Calculations on the band of the Si-H stretch of SiH bonded to Ge and two Si (one mode per cell) at the reacting site after the step SiH2Cl2(g) → SiH2Cl* + Cl* (at two bonded surface atoms (bare Ge and bare Ge)) on Si(110) covered with hydrogen except at the reacting site (computational cell 1.3 nm² in area) with PBEsol (remark: not checked against measurements; the product may have lower forms; rough, from few k-points) yield a per-cell infrared absorption intensity summed over x and y in the surface plane of 62 km/mol. With PBEsol, we obtain for the band of the antisymmetric Si-O stretch of O bonded to two Si (the 2nd highest in wavenumber of 3 such; one mode per cell) on amorphous SiO2 bearing 2.1 O-bound trimethylsilyl (TMS) groups and 2.1 OH per square nanometer (computational cell 1.5 nm² in area) (remark: not checked against measurements; one small patch, and a learned potential made the glass; rough, from few k-points) a per-cell infrared absorption intensity summed over x and y in the surface plane of 55 km/mol.